Relaxed structures from a DFT study of As on N's site at the perfect screw dislocation in BN (F-43m)

They can include metastable forms and reference structures, such as a clean host or a free molecule. Learned potentials proposed many of the starting structures, and made any amorphous part.

The defect in the dipole's cell (AsB288N287), relaxed in r2SCAN:
576
Lattice="13.5706 -12.5353 1.2763 13.1723 12.5353 -1.2763 0 0 10.2107" pbc="T T T"
N 7.885 5.991 -0.606
B 9.377 6.493 -0.479
N 9.379 8.042 -0.457
N 10.879 3.881 -0.352
N 16.783 6.03 -0.356
B 18.263 6.558 -0.43
N 15.316 3.93 -0.273
B 12.355 4.412 -0.309
B 16.783 4.471 -0.326
N 12.351 5.971 -0.331
B 13.823 6.514 -0.309
N 13.819 8.078 -0.283
B 10.859 8.564 -0.338
B 15.287 8.619 -0.277
N 10.857 10.124 -0.251
N 13.872 1.821 -0.156
B 15.325 2.366 -0.191
N 15.271 10.186 -0.198
B 12.311 10.675 -0.17
N 12.473 -0.291 0.031
B 9.507 0.194 0.01
B 25.095 0.235 0.029
B 2.756 0.286 0.028
B 13.911 0.253 -0.017
B 16.915 -1.807 0.191
N 8.153 -0.385 0.246
B 7.051 0.388 0.243
N 2.716 1.855 0.17
N 11.046 -2.399 0.253
B 4.164 2.401 0.252
N 4.163 3.955 0.34
N 9.573 -4.48 0.456
B 19.946 -3.899 0.506
N 19.942 -2.335 0.458
B 8.085 -1.857 0.482
N 7.132 1.865 0.505
B 22.014 2.364 0.505
N 22.003 3.919 0.532
B 5.64 4.477 0.457
B 7.132 6.533 0.601
B 6.575 -3.896 0.767
N 6.573 -2.333 0.815
B 21.456 -1.858 0.796
N 20.495 1.873 0.778
B 8.65 2.33 0.792
N 8.641 3.891 0.763
B 19.005 4.481 0.823
N 10.124 5.965 0.844
N 19.01 6.032 0.799
N 5.088 -4.417 0.866
N 17.528 3.955 0.938
B 10.13 4.406 0.864
B 11.605 6.49 0.92
B 16.04 6.543 0.943
N 11.602 8.05 0.948
N 21.527 -0.384 1.049
B 20.421 0.391 1.03
B 17.526 2.399 1.026
N 13.103 3.899 0.998
B 14.571 4.441 0.993
N 14.567 6.004 0.966
N 16.035 8.107 0.966
B 13.071 8.592 1.003
B 3.557 -1.807 1.083
N 11.66 1.794 1.079
N 16.075 1.851 1.109
B 13.118 2.335 1.079
N 13.059 10.158 1.083
B 14.516 10.703 1.12
N 25.859 -0.289 1.25
N 10.29 -0.32 1.343
N 14.667 -0.263 1.3
N 3.507 -0.234 1.255
N 19.067 -0.204 1.287
B 11.716 0.223 1.265
B 22.884 0.19 1.305
B 0.557 0.257 1.296
B 4.929 0.324 1.332
B 16.107 0.284 1.252
B 14.705 -1.83 1.431
N 11.863 -10.729 1.481
B 13.326 -10.188 1.477
B 13.264 -3.934 1.55
N 13.25 -2.373 1.469
N 17.686 -2.326 1.545
B 10.298 -1.878 1.526
N 4.91 1.88 1.525
N 13.304 -8.623 1.557
B 14.773 -8.085 1.561
N 14.765 -6.524 1.587
B 11.799 -6.028 1.635
B 16.239 -5.988 1.61
N 11.795 -4.471 1.606
N 16.23 -4.426 1.586
B 17.707 -3.896 1.626
B 19.156 -1.793 1.574
N 22.793 1.793 1.62
B 10.324 -8.109 1.698
N 10.319 -6.554 1.712
N 8.837 -2.417 1.703
B 6.369 2.41 1.707
N 19.213 -6.508 1.755
B 8.828 -3.947 1.775
N 6.389 3.945 1.782
N 20.703 -4.447 1.868
B 21.252 4.454 1.884
N 7.884 5.99 1.946
B 7.326 -5.992 1.953
N 7.329 -4.438 1.959
B 7.885 4.436 1.951
B 22.203 -3.957 2.05
N 22.213 -2.426 2.12
B 19.734 2.413 2.125
N 19.755 3.951 2.052
B 9.376 6.493 2.072
B 18.262 6.558 2.122
N 9.377 8.041 2.093
B 4.338 -3.896 2.2
B 5.79 -1.793 2.248
N 9.428 1.776 2.227
N 10.879 3.881 2.199
B 12.355 4.413 2.241
B 16.783 4.47 2.226
N 12.35 5.973 2.216
N 16.783 6.029 2.197
B 13.822 6.515 2.242
B 10.856 8.565 2.208
N 4.322 -2.326 2.28
B 23.676 -1.889 2.3
N 18.274 1.88 2.305
B 10.895 2.313 2.279
N 15.315 3.929 2.279
N 13.817 8.079 2.267
B 15.287 8.619 2.274
N 10.853 10.123 2.293
N 13.872 1.821 2.396
B 15.326 2.365 2.361
N 15.271 10.186 2.352
B 12.309 10.673 2.381
N 1.309 -0.262 2.529
N 23.676 -0.321 2.49
N 5.703 -0.205 2.531
B 13.912 0.253 2.535
B 18.293 0.324 2.493
N 12.473 -0.291 2.583
N 16.867 -0.235 2.574
B 9.507 0.194 2.562
B 25.101 0.226 2.564
B 2.749 0.285 2.575
N 14.079 -10.709 2.71
B 15.534 -10.165 2.744
N 15.461 -2.347 2.75
B 12.5 -1.856 2.722
B 16.92 -1.807 2.743
N 2.712 1.852 2.72
B 11.092 -10.21 2.837
N 15.519 -8.602 2.827
N 14.011 -4.449 2.837
B 15.48 -3.912 2.829
N 11.046 -2.399 2.805
N 8.154 -0.385 2.798
B 7.052 0.388 2.795
B 4.162 2.399 2.803
N 11.076 -8.64 2.912
B 12.552 -8.109 2.867
B 16.987 -8.064 2.88
N 12.545 -6.547 2.889
N 16.983 -6.506 2.909
B 14.018 -6.011 2.863
B 11.05 -3.953 2.893
N 4.161 3.953 2.892
B 9.571 -6.026 3.035
B 18.463 -5.981 2.983
N 9.573 -4.48 3.009
N 18.458 -4.421 2.962
N 19.942 -2.338 3.009
B 8.085 -1.857 3.034
B 22.02 2.342 3.038
B 5.638 4.474 3.009
B 19.945 -3.902 3.059
N 7.132 1.864 3.058
N 22.006 3.907 3.071
N 8.078 -6.529 3.163
B 7.129 6.529 3.153
B 6.575 -3.895 3.319
B 21.454 -1.862 3.331
N 20.498 1.867 3.331
B 8.65 2.329 3.344
N 8.641 3.889 3.315
N 19.009 6.033 3.35
N 5.088 -4.417 3.418
N 6.574 -2.333 3.367
B 10.129 4.405 3.416
B 19.004 4.481 3.372
N 10.122 5.961 3.394
N 21.529 -0.388 3.55
N 17.526 3.954 3.489
B 14.57 4.442 3.545
N 14.565 6.005 3.518
B 11.605 6.485 3.468
B 16.039 6.544 3.495
N 11.604 8.037 3.49
N 16.034 8.107 3.518
B 3.558 -1.807 3.634
B 20.424 0.386 3.591
N 11.66 1.795 3.631
B 13.117 2.336 3.631
B 17.524 2.398 3.577
N 13.102 3.901 3.55
B 13.072 8.589 3.552
N 13.061 10.156 3.632
N 16.073 1.851 3.659
B 14.52 10.702 3.668
N 14.666 -0.263 3.849
N 25.859 -0.292 3.795
N 3.509 -0.234 3.801
B 11.715 0.223 3.817
B 22.889 0.185 3.761
B 0.557 0.255 3.842
B 16.106 0.283 3.802
N 10.29 -0.32 3.895
N 19.069 -0.208 3.851
B 4.929 0.323 3.882
N 11.865 -10.734 4.03
B 13.322 -10.193 4.028
N 13.25 -2.373 4.021
B 14.704 -1.831 3.982
N 13.302 -8.626 4.109
B 14.771 -8.088 4.114
N 14.763 -6.526 4.14
N 16.229 -4.428 4.138
B 13.264 -3.935 4.102
N 17.685 -2.328 4.097
B 10.298 -1.878 4.078
B 19.154 -1.798 4.128
N 22.803 1.79 4.144
N 4.911 1.879 4.076
B 10.324 -8.115 4.246
B 11.799 -6.03 4.187
B 16.236 -5.991 4.162
N 11.795 -4.472 4.158
B 17.704 -3.899 4.178
N 10.318 -6.556 4.264
N 19.21 -6.511 4.308
B 8.827 -3.946 4.327
N 8.837 -2.417 4.255
B 6.368 2.409 4.259
N 6.388 3.942 4.334
N 20.698 -4.452 4.42
B 21.245 4.459 4.427
B 7.325 -5.989 4.503
N 7.328 -4.437 4.511
B 7.884 4.433 4.503
N 7.881 5.984 4.498
B 22.196 -3.964 4.6
N 19.75 3.955 4.6
B 9.373 6.487 4.623
N 9.369 8.029 4.643
N 22.201 -2.431 4.666
B 19.726 2.418 4.676
N 16.782 6.03 4.749
B 18.262 6.559 4.673
B 10.861 8.541 4.745
B 4.338 -3.896 4.753
N 4.321 -2.326 4.832
B 23.664 -1.899 4.836
B 5.79 -1.793 4.801
N 9.428 1.776 4.78
B 10.895 2.313 4.832
N 10.879 3.881 4.752
N 15.314 3.93 4.831
B 12.354 4.414 4.794
B 16.782 4.471 4.777
N 12.349 5.974 4.769
B 13.821 6.515 4.795
N 13.816 8.079 4.82
B 15.286 8.62 4.827
N 10.859 10.075 4.821
N 13.871 1.821 4.948
N 18.267 1.88 4.855
B 15.324 2.366 4.913
N 15.27 10.187 4.905
B 12.317 10.668 4.93
N 23.659 -0.325 4.963
B 18.28 0.321 5.046
N 1.328 -0.262 5.069
N 12.472 -0.291 5.134
N 5.701 -0.205 5.083
N 16.857 -0.236 5.123
B 9.507 0.194 5.115
B 25.1 0.228 5.105
B 2.758 0.285 5.121
B 13.91 0.253 5.086
N 14.078 -10.711 5.261
B 15.533 -10.167 5.296
N 15.459 -2.348 5.302
B 12.499 -1.856 5.274
B 16.915 -1.808 5.293
B 7.051 0.388 5.348
N 2.716 1.853 5.271
B 11.092 -10.212 5.381
N 15.517 -8.603 5.379
B 12.551 -8.11 5.419
B 16.985 -8.066 5.433
N 12.544 -6.547 5.441
B 14.018 -6.012 5.415
N 14.01 -4.45 5.389
B 11.05 -3.953 5.445
B 15.479 -3.913 5.381
N 11.046 -2.399 5.357
N 8.154 -0.385 5.351
B 4.163 2.398 5.355
N 4.161 3.951 5.444
N 11.076 -8.641 5.463
N 16.981 -6.508 5.461
B 18.459 -5.986 5.536
N 18.452 -4.426 5.514
B 9.571 -6.026 5.585
N 9.573 -4.479 5.561
B 19.935 -3.913 5.611
N 19.928 -2.349 5.561
B 8.085 -1.857 5.587
N 7.132 1.863 5.611
B 21.989 2.386 5.597
N 21.996 3.928 5.615
B 5.636 4.471 5.562
N 8.077 -6.526 5.71
B 7.121 6.519 5.706
B 6.575 -3.895 5.872
N 6.573 -2.333 5.92
B 21.425 -1.879 5.868
N 20.475 1.886 5.889
B 8.65 2.329 5.897
N 8.64 3.888 5.868
B 19.002 4.483 5.925
N 10.122 5.961 5.949
N 19.009 6.034 5.903
N 5.087 -4.417 5.971
N 21.438 -0.383 6.025
N 17.525 3.956 6.041
B 10.129 4.405 5.97
B 11.605 6.486 6.025
B 16.038 6.544 6.047
B 22.744 0.263 6.109
B 20.359 0.402 6.145
B 17.52 2.4 6.129
N 13.102 3.9 6.103
B 14.57 4.442 6.098
N 14.565 6.005 6.071
N 11.604 8.038 6.052
N 16.033 8.108 6.071
B 13.07 8.589 6.108
B 3.556 -1.807 6.187
N 11.66 1.795 6.184
N 16.07 1.851 6.211
B 13.117 2.336 6.184
N 13.059 10.158 6.187
B 14.518 10.705 6.224
N 25.915 -0.284 6.319
N 10.29 -0.32 6.448
N 14.661 -0.264 6.401
N 3.507 -0.234 6.355
N 19.027 -0.207 6.407
B 11.715 0.223 6.37
B 0.589 0.256 6.375
B 4.928 0.324 6.436
B 16.098 0.283 6.353
B 14.702 -1.831 6.534
N 11.86 -10.735 6.583
B 13.324 -10.192 6.581
N 13.249 -2.373 6.573
B 10.298 -1.878 6.631
N 4.91 1.879 6.629
N 13.302 -8.624 6.662
B 14.772 -8.087 6.666
N 14.763 -6.525 6.692
B 11.799 -6.028 6.738
B 16.236 -5.991 6.715
N 11.795 -4.471 6.71
N 16.227 -4.429 6.691
B 13.263 -3.935 6.654
B 17.701 -3.9 6.732
N 17.678 -2.33 6.651
B 19.142 -1.798 6.679
N 22.768 1.851 6.693
B 10.323 -8.109 6.795
N 10.318 -6.553 6.815
N 8.837 -2.417 6.808
B 6.368 2.409 6.812
N 19.206 -6.517 6.86
B 8.828 -3.946 6.88
N 6.388 3.943 6.887
N 20.682 -4.472 6.973
B 21.245 4.457 6.988
B 7.326 -5.991 7.057
N 7.328 -4.438 7.064
B 7.884 4.433 7.057
N 7.882 5.985 7.053
B 22.166 -3.992 7.15
N 22.158 -2.481 7.218
B 19.721 2.425 7.228
N 19.749 3.959 7.157
B 9.374 6.487 7.18
B 18.262 6.559 7.227
N 9.374 8.029 7.205
B 4.337 -3.896 7.306
N 9.428 1.776 7.333
N 10.879 3.881 7.305
B 12.354 4.413 7.348
B 16.783 4.471 7.331
N 12.35 5.973 7.325
N 16.783 6.03 7.302
B 13.821 6.515 7.348
B 10.868 8.535 7.338
N 4.32 -2.325 7.386
B 23.659 -2.117 7.381
B 5.789 -1.793 7.354
N 18.26 1.884 7.408
B 10.895 2.313 7.385
N 15.315 3.93 7.385
N 13.816 8.079 7.374
B 15.286 8.62 7.38
N 10.87 10.061 7.43
N 13.871 1.821 7.502
B 15.324 2.366 7.466
N 15.27 10.188 7.459
B 12.317 10.665 7.489
N 1.32 -0.261 7.632
As 23.6 -0.29 7.612
N 5.701 -0.205 7.637
B 13.91 0.253 7.639
B 18.256 0.322 7.599
N 12.472 -0.292 7.688
N 16.841 -0.235 7.675
B 9.507 0.194 7.668
B 2.754 0.286 7.68
B 25.315 0.323 7.666
N 14.092 -10.701 7.81
B 15.539 -10.162 7.847
B 12.499 -1.856 7.827
B 16.909 -1.808 7.846
N 2.716 1.855 7.826
B 11.099 -10.195 7.931
N 15.522 -8.598 7.931
N 14.01 -4.449 7.942
B 15.478 -3.913 7.934
N 11.046 -2.399 7.911
N 15.456 -2.348 7.855
N 8.153 -0.385 7.904
B 7.051 0.388 7.901
B 4.164 2.4 7.909
N 11.077 -8.631 8.013
B 12.556 -8.101 7.97
B 16.988 -8.063 7.985
N 12.545 -6.542 7.993
N 16.983 -6.506 8.014
B 14.019 -6.009 7.968
B 11.05 -3.953 7.998
N 4.163 3.955 7.998
B 9.571 -6.026 8.139
B 18.46 -5.984 8.089
N 9.573 -4.48 8.114
N 18.453 -4.423 8.068
N 19.927 -2.342 8.116
B 8.085 -1.857 8.139
B 5.639 4.476 8.115
B 19.936 -3.909 8.165
N 7.132 1.864 8.164
B 21.991 2.355 8.165
N 22.001 3.91 8.181
N 8.078 -6.529 8.267
B 7.13 6.531 8.259
B 6.575 -3.896 8.425
N 20.476 1.879 8.434
N 8.641 3.889 8.422
N 5.087 -4.417 8.524
N 6.573 -2.334 8.473
B 21.432 -1.869 8.465
B 8.65 2.329 8.45
B 10.13 4.404 8.524
B 19.004 4.484 8.481
N 10.124 5.96 8.504
N 19.009 6.034 8.457
N 17.526 3.956 8.596
N 14.566 6.005 8.625
B 11.608 6.482 8.585
B 16.039 6.544 8.601
N 11.609 8.03 8.618
N 16.034 8.107 8.624
B 3.556 -1.806 8.741
B 20.356 0.395 8.668
N 11.66 1.795 8.737
B 13.118 2.336 8.737
B 17.522 2.401 8.683
N 13.103 3.9 8.657
B 14.57 4.441 8.651
B 13.074 8.587 8.664
N 13.063 10.156 8.744
N 21.442 -0.389 8.776
N 16.071 1.851 8.766
B 14.519 10.703 8.78
N 25.907 -0.281 8.93
N 3.506 -0.233 8.911
N 19.019 -0.202 8.929
B 11.715 0.223 8.923
B 16.098 0.284 8.909
N 10.29 -0.32 9.001
N 14.662 -0.263 8.957
B 0.583 0.259 8.971
B 4.928 0.324 8.99
N 11.911 -10.67 9.138
B 13.347 -10.151 9.138
N 13.249 -2.373 9.127
B 14.702 -1.831 9.089
N 13.318 -8.601 9.216
B 14.78 -8.075 9.219
N 14.768 -6.518 9.245
N 16.229 -4.426 9.245
B 13.264 -3.935 9.207
N 17.678 -2.328 9.203
B 10.298 -1.878 9.184
B 19.138 -1.793 9.227
B 22.75 0.293 9.159
N 4.911 1.881 9.182
B 11.799 -6.028 9.292
B 16.239 -5.986 9.269
N 11.795 -4.471 9.263
B 17.703 -3.897 9.285
N 22.748 1.837 9.334
B 10.324 -8.113 9.351
N 10.318 -6.556 9.369
N 19.212 -6.509 9.414
B 8.828 -3.947 9.433
N 8.837 -2.417 9.361
B 6.369 2.411 9.365
N 6.39 3.946 9.44
N 20.7 -4.448 9.526
B 21.249 4.454 9.546
B 7.326 -5.991 9.611
N 7.329 -4.438 9.617
B 7.886 4.437 9.609
B 22.202 -3.961 9.71
N 19.753 3.954 9.711
N 22.211 -2.425 9.783
B 19.729 2.418 9.785
B 4.338 -3.896 9.859
N 4.321 -2.325 9.939
B 5.79 -1.793 9.906
N 9.428 1.776 9.886
B 10.896 2.313 9.938
B 23.671 -1.895 9.973
N 18.269 1.883 9.963
B 18.278 0.326 10.148
N 1.325 -0.26 10.197
N 23.657 -0.31 10.23
N 5.701 -0.204 10.19
N 16.858 -0.235 10.233
N 14.091 -10.699 10.372
B 15.54 -10.16 10.405
N 15.459 -2.347 10.409
B 12.5 -1.856 10.38
B 11.096 -10.195 10.505
N 15.523 -8.597 10.486
B 12.557 -8.102 10.525
B 16.989 -8.061 10.539
N 12.545 -6.543 10.548
B 14.02 -6.008 10.522
N 14.011 -4.448 10.495
B 15.48 -3.911 10.488
N 11.076 -8.635 10.571
N 16.985 -6.503 10.567
B 18.464 -5.979 10.642
N 18.458 -4.419 10.62
B 11.05 -3.953 10.551
B 9.572 -6.027 10.692
N 8.079 -6.53 10.82
